DFT results

Compound  Space group  Case  Functional  Lattice constant a [Å]  Lattice constant b [Å]  Lattice constant c [Å]  Mean distance from the doped site to its 4 nearest neighbours [Å]  Change in volume per atom [%]
BaPS3  P21/c  Ge substituting for P, 12.5% Ge  DFT (PBEsol)  6.664  7.699  11.81  2.251  0.944